First-principles data

(101) face of α-cristobalite (SiO$_2$) bearing 4.9 single silanols (≡Si–OH) per square nanometre, reaction O-SiHCl2* + OH → O-SiCl2* + H2O (hydrogen abstraction by a radical; following O-H* + SiHCl3 → O-SiHCl2* + HCl; the grafted Si is bonded to one O of the surface), 1.63 nm² surface cell by r2SCAN+rVV10 (remark: the saddle covers only a later part of the step) => change in outward dipole moment per cell from the initial surface to the transition state 0.18 e Å
hydrogen-covered (11$\bar{2}$0) surface of 4H-SiC, reaction SiH4(g) + H* → SiH3* + H2(g) (exchange with a surface group; the molecule's Si atom gives one of its own H atoms to the leaving group, and takes the surface's) at a surface Si atom, 1.07 nm² surface cell by r2SCAN+rVV10 => post-step minus pre-step surface dipole moment per cell (outward positive, any released gas excluded) -0.08 e Å
diamond(100)-(2×1), with one H on each dimer atom, etch step (*C)2(*CH)CH + HF(g) → (*C)(*CH)CHF + *CH (HF breaking the C-C back bond), 1.01 nm² cell by r2SCAN+rVV10 => change in outward dipole moment per cell from the initial surface to the transition state -0.45 e Å, out-of-plane dipole change per cell with the reaction products still adsorbed (relative to the surface before reaction, positive outwards) -0.12 e Å
Si0.5Ge0.5(100)-(2×1), with one H on each dimer atom, etch step (*Ge)GeH3 → *GeH + GeH2(g) (GeH2 leaving; once the site has reacted with 2 H2), 1.22 nm² cell by r2SCAN+rVV10 (remark: may include the relief of strain in an etched pit; one random arrangement of the alloy) => post-reaction outward dipole of the simulation cell minus that of the pre-reaction surface (any gas-phase product excluded) 0.02 e Å
NH$_2$/NH-terminated β-Si$_3$N$_4$(0001) (6.0 and 6.0 nm⁻², respectively), reaction Ga-N-H* + SiH2I2 → Ga-N-SiH2I* + HI (next cycle's ligand exchange; following N-H* + GaMe3 → N-GaMe2* + CH4 and then N-GaMe2* + NH3 → N-GaMe(NH2)* + CH4 and then N-GaMe(NH2)* + NH3 → N-Ga(NH2)2* + CH4; the grafted Ga is bonded to one N and one NH2 of the surface), 1.50 nm² surface cell by r2SCAN+rVV10 => post-step minus pre-step surface dipole moment per cell (outward positive, any released gas excluded) -0.30 e Å
pristine AlN(10$\bar{1}$0), reaction AsH3(g) → AsH2* + H* (dissociative adsorption; AsH2 goes to the Al atom and H to the N atom) at two top atoms that face each other across a trough (bare Al and bare N), 1.23 nm² surface cell by r2SCAN+rVV10 => change in outward dipole moment per cell from the initial surface to the transition state 0.30 e Å, surface-normal dipole change per cell (outward positive), from the surface before the step to the adsorbed products -0.25 e Å
Si(110) surface with each topmost Si atom bonded to one F atom, etch step (*Si)SiF3 + H2O(g) → *SiH + SiF3(OH)(g) (H2O breaking the last Si-Si back bond; once the site has reacted with 2 F2), 1.25 nm² supercell by r2SCAN+rVV10 (remark: may include the relief of strain in an etched pit) => post-reaction outward dipole of the simulation cell minus that of the pre-reaction surface (any gas-phase product excluded) 0.05 e Å
Ge(100)-2×1 with the dangling bond of every dimer atom saturated by one I, etch step (*Ge)2(*GeI)GeI + H2O(g) → (*Ge)2(*GeI)Ge(OH) + HI(g) (H2O replacing I), 1.28 nm² supercell by r2SCAN+rVV10 => change in outward dipole moment per cell from the initial surface to the transition state -0.27 e Å, q$_{Hirshfeld}$(reacting Ge, TS) 0.16 e, q$_{Hirshfeld}$(reacting I, TS) -0.30 e, q$_{Hirshfeld}$(reacting O, TS) -0.18 e, q$_{Hirshfeld}$(reacting H, TS) 0.07 e, post-reaction outward dipole of the simulation cell minus that of the pre-reaction surface (any gas-phase product excluded) -0.01 e Å
OH-functionalized amorphous Ta$_2$O$_5$ (4.7 groups/nm²), reaction O-TiCl3* + H2O → O-TiCl2(OH)* + HCl (co-reactant's ligand exchange; following O-H* + TiCl4 → O-TiCl3* + HCl; the grafted Ti is bonded to two O and one OH of the surface), 1.27 nm² surface cell by r2SCAN+rVV10 (remark: one patch of a glass that a learned potential made) => post-step minus pre-step surface dipole moment per cell (outward positive, any released gas excluded) -0.02 e Å